First-principles data

We ran transition-state theory on rev-vdW-DF2//r2SCAN+rVV10 on (1,3-cyclohexadiene)(p-cymene)ruthenium adsorbed on a full inhibitor layer of acetic acid (bound by AcOH → C2H3O2* + ½ H2; 5.6 per nm²), less one molecule per cell, on bare TiN(100) (1.78 nm² cell, gas at 10 Pa) (remark: not checked against measurements; with estimated vibrations) and found that its log10 of the equilibrium fractional coverage of the molecular (non-dissociated) precursor state at 250 °C, ignoring its reactions is -7.5.
We ran transition-state theory on r2SCAN+rVV10 on the reaction O-H* + Hf(NMe2)4 → O-Hf(NMe2)3* + HNMe2 (Hf(NMe2)4 = tetrakis(dimethylamido)hafnium) at a full inhibitor layer of bis(dimethylamino)dimethylsilane (bound by SiMe2(NMe2)2 + H* → SiC4H12N* + C2H7N; 1.9 per nm²) on disordered RuO2 on Ru(0001) with an OH density of 3.8 nm⁻² (ruthenium native-oxide model) (supercell area 1.57 nm², p_gas = 10 Pa) (remark: not checked against measurements; from a constrained structure, not a true saddle; one patch of a glass that a learned potential made; the top may be a constrained point on the way into the layer; with estimated vibrations) and found that its log₁₀ of the net reaction rate per surface site (s⁻¹) at 150 °C, side reactions ignored is -1.8, its log₁₀ of the net reaction rate per surface site (s⁻¹) at 250 °C, side reactions ignored is -2.5 and its log₁₀ of the net reaction rate per surface site (s⁻¹) at 350 °C, side reactions ignored is -2.9.
We ran r2SCAN+rVV10 on the reaction O-H* + MoCl5 → O-MoCl4* + HCl on rutile SnO2(110) terminated by 4.7 terminal and 4.7 bridging OH groups per nm² (1.29 nm² surface unit cell) (remark: this method missed its lab check on barriers; includes a surface proton's move; other bonds change too; sensitive to the slab's thickness; the saddle may be that of another motion) and found that its Ea from the adsorbed state is 0.84 eV.
When the reaction SiMe2(NMe2)2 → C6H17N2Si* + H* (by C-H scission, with the H going to the surface's N; SiMe2(NMe2)2 = bis(dimethylamino)dimethylsilane) on bare cubic-phase TaN(100) with a distortion (1.54 nm² surface unit cell) is calculated with r2SCAN+rVV10 (remark: a structure isn't fully relaxed; the ideal slab's distortion is peculiar to this cell), the bond distance of the new H-N bond in the final state is 1.03 angstrom.
When the reaction Hf(NMe2)4 → C8H23HfN4* + H* (by C-H scission; Hf(NMe2)4 = tetrakis(dimethylamido)hafnium) at a full inhibitor layer of butylsilane (bound by SiH3(nBu) → SiC4H11* + ½ H2; 4.7 per nm²) on pristine W(110) (1.48 nm² surface unit cell) is calculated with optB88-vdW//r2SCAN+rVV10 (remark: not checked against measurements), the TS energy relative to separated reactants is 1.89 eV, the Ea from the adsorbed state is 2.74 eV and the shift of the transition-state energy by the inhibitor, inhibited less uninhibited surface, each at its best site is 4.81 eV.
We ran r2SCAN+rVV10 on the reaction CH3S* + H2O → MeSH + OH* at a full inhibitor layer of methanethiol (bound by MeSH → CH3S* + ½ H2; 6.3 per nm²) on pristine Ru(0001) (1.57 nm² surface unit cell) and found that its dTS(H–S) of the bond formed in the reaction is 1.37 angstrom, its O–H separation at the saddle point for the bond that breaks is 1.90 angstrom, its smallest of the 3 scissile sulfur–ruthenium bond distances at the transition state is 2.41 angstrom, its longest of the 3 scissile S–Ru bond lengths in the TS geometry is 3.42 angstrom, its minimum possible magnitude of the transition state's imaginary frequency is 175 1/cm and its zero-point correction to the activation energy measured from the separated reactants is 0.02 eV.
We ran rev-vdW-DF2//r2SCAN+rVV10 on the reaction O-H* + Co(iPr-amd)2 → O-Co(iPr-amd)* + HiPr-amd (Co(iPr-amd)2 = bis(N,N'-diisopropylacetamidinato)cobalt) at a full inhibitor layer of (dimethylamino)trimethylsilane (bound by SiMe3(NMe2) + H* → SiC3H9* + C2H7N; 2.8 per nm²), less one molecule per cell, on amorphous SiO2 with 4.1 OH per nm² (1.45 nm² cell) (remark: not checked against measurements; one patch of a glass that a learned potential made; the slab has a lower form) and found that its TS energy relative to separated reactants is -0.16 eV, its Ea from the adsorbed state is 0.60 eV, its shift of the transition-state energy by the inhibitor, inhibited less uninhibited surface, each at its best site is 0.59 eV, its reaction energy to the adsorbed products, relative to the separated reactants is -0.78 eV and its ΔE_rxn (separated reactants → separated products) is 0.10 eV.
When the reaction MoO2Cl2 → MoO2Cl* + Cl* at a full inhibitor layer of aniline (bound by aniline → C6H6N* + ½ H2; 3.9 per nm²) on (2×1) oxygen-covered Mo(110) surface (½ ML in threefold sites) (1.82 nm² surface unit cell) is calculated with optB88-vdW//r2SCAN+rVV10 (remark: not checked against measurements; the inhibitors move aside, over an unknown barrier), the reaction energy to the adsorbed products, relative to the separated reactants is 0.26 eV.
When the reaction Ru(C5H5)Et(CO)2* + H2 → RuH(C5H5)(CO)2* + C2H6 on amorphous Si3N4 with 4.3 NH2 and 4.3 NH per nm², carrying the product of RuCpEt(CO)2 → RuC9H10O2* (with new covalent bonds) (1.16 nm² surface unit cell) is calculated with HSE06-D3(BJ)//r2SCAN+rVV10 (remark: not checked against measurements; a higher saddle may lie on the way; an approximate top, which may be no true saddle; its edge-sharing tetrahedra may be unusually reactive; one patch of a glass that a learned potential made; the adsorbed and transition states count from slightly different forms of the surface; the reference surface relaxed to a lower form; the slab has a lower form), the Ea from the adsorbed state is 1.90 eV.
We ran transition-state theory on HSE06-D3(BJ)//r2SCAN+rVV10 on the reaction O-H* + HfCl4 → O-HfCl3* + HCl at a full inhibitor layer of (dimethylamino)trimethylsilane (bound by SiMe3(NMe2) + H* → SiC3H9* + C2H7N; 2.8 per nm²) on wurtzite CoO(0001) with 5.7 bridging OH per nm² (a model of native cobalt oxide) (supercell area 1.40 nm², p_gas = 10 Pa) (remark: not checked against measurements; from a constrained structure, not a true saddle; other bonds change too; the inhibitors move aside, over an unknown barrier; the top may be a constrained point on the way into the layer; with estimated vibrations) and found that its log₁₀ of the net reaction rate per surface site (s⁻¹) at 150 °C, side reactions ignored is -15.5, its log₁₀ of the net reaction rate per surface site (s⁻¹) at 250 °C, side reactions ignored is -12.9 and its log₁₀ of the net reaction rate per surface site (s⁻¹) at 350 °C, side reactions ignored is -11.2.
We ran transition-state theory on rev-vdW-DF2//r2SCAN+rVV10 on the reaction HfCl4 → HfCl3* + Cl* at a full inhibitor layer of pyridine (bound by pyridine → C5H4N* + ½ H2; 4.2 per nm²), less one molecule per cell, on pristine Pt(111) (supercell area 1.67 nm², p_gas = 10 Pa) (remark: not checked against measurements; from a constrained structure, not a true saddle; the inhibitors move aside, over an unknown barrier; the product can fall back, so it assumes a further step that takes 1 s; the top may be a constrained point on the way into the layer; with estimated vibrations) and found that its log₁₀ of the net reaction rate per surface site (s⁻¹) at 150 °C, side reactions ignored is -1.1, its log₁₀ of the net reaction rate per surface site (s⁻¹) at 250 °C, side reactions ignored is -3.3 and its log₁₀ of the net reaction rate per surface site (s⁻¹) at 350 °C, side reactions ignored is -4.7.
When the reaction [C4H9S]* + Ru(tmm)(CO)3 → [C4H9S]Ru(tmm)(CO)2* + CO (Ru(tmm)(CO)3 = tricarbonyl(trimethylenemethane)ruthenium) at a full inhibitor layer of butanethiol (bound by BuSH + F* → C4H9S* + HF; 4.2 per nm²) on amorphous HfO2 with 6.7 F per nm² (1.19 nm² cell) is calculated with rev-vdW-DF2//r2SCAN+rVV10 (remark: not checked against measurements; an unconfirmed saddle; one patch of a glass that a learned potential made; the slab has a lower form), the TS energy relative to separated reactants is 1.76 eV and the Ea from the adsorbed state is 2.36 eV.